Calculated properties

hybrid DFT (HSE06) gives a neutral tellurium vacancy defect (next to 1 Mo and 2 Ta) in monoclinic TaMo<sub>3</sub>Se<sub>6</sub>Te<sub>2</sub> (space group Cm) (periodic cell with 24 atoms) (remark: doubtful: the average over energy may be far from the value at the Fermi level itself, and can even change the other way) an electronic density of states near the Fermi level (within about 0.4 eV) of 0.094 states/eV per atom. hybrid DFT (HSE06) predicts that antimony on the copper site in T′-lanthanum cuprate (space group I4/mmm) (1 in every 5 substituted) (remark: doubtful: the average over energy may be far from the value at the Fermi level itself, and can even change the other way) has an electronic density of states near the Fermi level (within about 0.4 eV) of 0.081 states/eV per atom. SOGGA predicts that tin on the titanium site (next to 3 C) in rhombohedral Ti<sub>5</sub>Al<sub>2</sub>C<sub>2</sub>N (space group R-3m) (1 in every 20 substituted) has an electronic density of states near the Fermi level (within about 0.4 eV) of 0.409 states/eV per atom. SOGGA gives calcium on the platinum site in fluorite-type PtSn<sub>2</sub> (space group Fm-3m) (1 in every 8 substituted) an electronic density of states near the Fermi level (within about 0.4 eV) of 0.403 states/eV per atom.